Simulation summary

When cubic CaFe₃Ti₄O₁₂ (Im3̄, no. 204) is calculated with r2SCAN+U, the bulk modulus B is 217 GPa. When triclinic Hg₃Re₈Se₁₆ (P1̄, no. 2) is calculated with r2SCAN+rVV10, the bulk modulus B is 45 GPa. When tetragonal Mo₃Sb₅Te₂ (I4/mmm, no. 139) is calculated with r2SCAN+rVV10, the bulk modulus B is 121 GPa. We ran r²SCAN on tetragonal NH₄WO₃ (P4̄m2, no. 115) and found that its bulk modulus B is 221 GPa. When orthorhombic SrIr₂O₄ (Pnma, no. 62) is calculated with r²SCAN, the bulk modulus B is 202 GPa. When cubic ScIrSb (F4̄3m, no. 216) is calculated with r2SCAN+rVV10, the bulk modulus B is 140 GPa. When monoclinic FeO₂ (C2/m, no. 12) is calculated with r2SCAN+U, the bulk modulus B is 70 GPa. When trigonal Ge₅Si₇As₂ (P3m1, no. 156) is calculated with r2SCAN+D4, the bulk modulus B is 56 GPa. When cubic NdCu₃Al₄O₁₂ (Im3̄, no. 204) is calculated with r2SCAN+U, the bulk modulus B is 229 GPa. When Mg2VO3 (Fddd) is calculated with r2SCAN+U, the bulk modulus B is 173 GPa. When monoclinic NiTaN₂ (C2/m, no. 12) is calculated with r²SCAN, the bulk modulus B is 220 GPa. When hexagonal BSF (P6₃mc, no. 186) is calculated with r2SCAN+rVV10, the bulk modulus B is 44 GPa. We ran r²SCAN on rhombohedral CoGa (R3̄, no. 148) and found that its bulk modulus B is 168 GPa. We ran r²SCAN on NdHf3S6 (I41/amd) and found that its bulk modulus B is 73 GPa. We ran GGA-PBEsol on Rb4La2BiSbF16 (P1) and found that its bulk modulus B is 42 GPa. When Mg4Pt4GeSb3 (P-43m) is calculated with r2SCAN+rVV10, the bulk modulus B is 109 GPa.